DFT results

compound  space group  method  result
orthorhombic BaCu₂S₃  Immm  DFT-r2SCAN  elastic stiffness constant C44 11.7 GPa; elastic stiffness constant C55 14.3 GPa; elastic stiffness constant C66 38.2 GPa
monoclinic Co₅Ni  C2/m  DFT-r2SCAN  elastic stiffness constant C46 3.8 GPa
cubic ZrNi₂  Fd-3m  DFT-r2SCAN  elastic stiffness constant C11 281 GPa; elastic stiffness constant C12 131 GPa; elastic stiffness constant C44 85.9 GPa
C9H7BrO2  P1  r2SCAN+rVV10  elastic stiffness constant C11 27.0 GPa; elastic stiffness constant C12 7.2 GPa; elastic stiffness constant C13 6.2 GPa; elastic stiffness constant C22 25.3 GPa; elastic stiffness constant C23 14.4 GPa; elastic stiffness constant C33 28.2 GPa
monoclinic Co₃(P₂O₇)₂  P2₁/c  r2SCAN+U  elastic stiffness constant C46 -11.5 GPa
monoclinic C₅H₆O₄Zn  P2/c  r2SCAN+rVV10  elastic stiffness constant C44 4.7 GPa; elastic stiffness constant C55 14.6 GPa; elastic stiffness constant C66 9.6 GPa; elastic stiffness constant C15 11.5 GPa; elastic stiffness constant C25 6.3 GPa; elastic stiffness constant C35 6.0 GPa
Gd3ScO6  Cmc21  DFT-r2SCAN  elastic stiffness constant C11 228 GPa; elastic stiffness constant C12 92.3 GPa; elastic stiffness constant C13 83.2 GPa; elastic stiffness constant C22 250 GPa; elastic stiffness constant C23 68.7 GPa; elastic stiffness constant C33 310 GPa
orthorhombic EuMgF₄  Cmcm  DFT-r2SCAN  elastic stiffness constant C11 158 GPa; elastic stiffness constant C12 16.0 GPa; elastic stiffness constant C13 59.6 GPa; elastic stiffness constant C22 69.2 GPa; elastic stiffness constant C23 23.4 GPa; elastic stiffness constant C33 131 GPa
monoclinic NiRh₆Cu  C2/m  DFT-r2SCAN  elastic stiffness constant C46 0.3 GPa
cubic TiNiPdAl  F-43m  DFT-r2SCAN  elastic stiffness constant C11 204 GPa; elastic stiffness constant C12 160 GPa; elastic stiffness constant C44 71.1 GPa
HoZn3  Pnma  DFT-r2SCAN  elastic stiffness constant C44 46.1 GPa; elastic stiffness constant C55 49.5 GPa; elastic stiffness constant C66 64.6 GPa
monoclinic EuHfSi₂O₇  C2  DFT-r2SCAN  elastic stiffness constant C44 89.1 GPa; elastic stiffness constant C55 97.0 GPa; elastic stiffness constant C66 53.2 GPa; elastic stiffness constant C15 -13.6 GPa; elastic stiffness constant C25 46.9 GPa; elastic stiffness constant C35 23.2 GPa
triclinic Ba₆Nb₅S₁₇  P1  r2SCAN+rVV10  elastic stiffness constant C11 64.1 GPa; elastic stiffness constant C12 40.9 GPa; elastic stiffness constant C13 36.0 GPa; elastic stiffness constant C22 60.3 GPa; elastic stiffness constant C23 34.1 GPa; elastic stiffness constant C33 62.4 GPa
hexagonal Sc₃MnAl₃Ge₂  P-62m  DFT-r2SCAN  elastic stiffness constant C11 181 GPa; elastic stiffness constant C12 40.4 GPa; elastic stiffness constant C13 69.1 GPa; elastic stiffness constant C33 166 GPa; elastic stiffness constant C44 93.0 GPa
SrScSb  I4/mmm  r2SCAN+rVV10  elastic stiffness constant C11 86.0 GPa; elastic stiffness constant C12 35.0 GPa; elastic stiffness constant C13 26.6 GPa; elastic stiffness constant C33 87.7 GPa; elastic stiffness constant C44 26.0 GPa; elastic stiffness constant C66 46.9 GPa
orthorhombic nickel fluoride  Pbcn  r2SCAN+U  elastic stiffness constant C44 45.5 GPa; elastic stiffness constant C55 56.0 GPa; elastic stiffness constant C66 71.7 GPa